First-principles data

Compound, Symmetry, Case, Theory, Remark, Result
MgTa3B8, P6/mmm, -, SevenNet-0 (machine-learned potential), -, lowest optical phonon at the zone centre (negative if imaginary) 36.61 cm⁻¹
KRbAuBr3I, Pm, -, SevenNet-l3i5 (machine-learned potential), -, lowest optical phonon at the zone centre (negative if imaginary) 23.87 cm⁻¹
B11 TiAu, P4/nmm, -, PET-OMat-S (machine-learned potential), -, lowest optical phonon at the zone centre (negative if imaginary) 94.52 cm⁻¹
Ge3Pb2, "R-3m, rhombohedral", -, PET-MAD-S 1.6 (machine-learned potential), doubtful: it relaxed to a cell whose proportions differ from the given one's by over 8%, lowest optical phonon at the zone centre (negative if imaginary) 21.05 cm⁻¹
kesterite-type Cu2GeTe4Zn, -, -1% axial strain in the [100] direction, SevenNet-l3i5 (machine-learned potential), -, lowest optical phonon at the zone centre (negative if imaginary) 50.86 cm⁻¹
CNNb2Ta2, "P3m1, trigonal", +1% equibiaxial strain in (11-20), DFT (r2SCAN), -, lowest optical phonon at the zone centre (negative if imaginary) 69.10 cm⁻¹
Al2CuRh, "P4/mmm, tetragonal", -, MACE-MPA-0 (machine-learned potential), -, lowest optical phonon at the zone centre (negative if imaginary) 83.30 cm⁻¹
Mg2ScSn, "P4/mmm, tetragonal", -, HISS, -, lowest optical phonon at the zone centre (negative if imaginary) 147.3 cm⁻¹
Sc3Ti3Ru2Al4, I4/mmm, +4.5% shear strain between [100] and [001], DFT (r2SCAN), -, lowest optical phonon at the zone centre (negative if imaginary) 125.2 cm⁻¹
ClCsHORb, "P1, triclinic", -, GAM, -, lowest optical phonon at the zone centre (negative if imaginary) 35.19 cm⁻¹; mean electronic relative permittivity 2.358; long-wavelength refractive index (mean over directions) 1.536
TiAl3-type Ga3Nb, -, -, hybrid DFT (HSE06), -, lowest optical phonon at the zone centre (negative if imaginary) 96.47 cm⁻¹
AlAs6In5, "P-4m2, tetragonal", -, PET-OMat-S (machine-learned potential), -, lowest optical phonon at the zone centre (negative if imaginary) 39.38 cm⁻¹; mean lattice thermal conductivity at 300 K 13.55 W/(m K); lattice thermal conductivity across the c axis at 300 K 14.79 W/(m K); lattice thermal conductivity along the c axis at 300 K 11.09 W/(m K); mean lattice thermal conductivity at 300 K with a single isotope of each element 13.57 W/(m K)
Au2Ga2HfSr, "P-6m2, hexagonal", -, PET-OMat-S (machine-learned potential), -, lowest optical phonon at the zone centre (negative if imaginary) 67.90 cm⁻¹
As2B3GaPSb, "Cm, monoclinic", -, DFT (r2SCAN), -, lowest optical phonon at the zone centre (negative if imaginary) 124.8 cm⁻¹
AlF6Rb2, "P-3m1, trigonal", -, DFT-PBEsol, -, lowest optical phonon at the zone centre (negative if imaginary) 45.98 cm⁻¹
HfPtNiSi2, I-4m2, -, DFT-PBEsol, -, lowest optical phonon at the zone centre (negative if imaginary) 61.06 cm⁻¹
ordered Mg0.75Cd0.25, "Fm-3m, cubic", -, SevenNet-0 (machine-learned potential), -, lowest optical phonon at the zone centre (negative if imaginary) 78.33 cm⁻¹
Cs2SrCaI2Br4, I4/mmm, on the lattice of Cs2SrMnI2Br4, DFT (r2SCAN), -, lowest optical phonon at the zone centre (negative if imaginary) -40.63 cm⁻¹
BaCu2Mg2, "I4/mmm, tetragonal", +0.75% axial strain in the [001] direction, DFT-PBEsol, -, lowest optical phonon at the zone centre (negative if imaginary) 95.84 cm⁻¹
N4NbTi2Zr, "R3m, rhombohedral", -, PET-OMAD-S (machine-learned potential), -, lowest optical phonon at the zone centre (negative if imaginary) 129.3 cm⁻¹
AgCuNiSnTe4, "I-4, tetragonal", -, DFT (r2SCAN), -, lowest optical phonon at the zone centre (negative if imaginary) 47.22 cm⁻¹
MnP-type NiSi, "Pnma, orthorhombic", -, SevenNet-l3i5 (machine-learned potential), -, lowest optical phonon at the zone centre (negative if imaginary) 124.2 cm⁻¹
isoferroplatinum (FePt3), -, "+3% [110] uniaxial strain, lateral dimensions fixed", hybrid DFT (HSE06), not the ground state, lowest optical phonon at the zone centre (negative if imaginary) 96.14 cm⁻¹
B2S3, "Cmc2_1, orthorhombic", "+1% [100] uniaxial strain, lateral dimensions fixed", r²SCAN+D3(BJ), -, lowest optical phonon at the zone centre (negative if imaginary) 162.5 cm⁻¹; mean electronic relative permittivity 6.733; long-wavelength refractive index (mean over directions) 2.595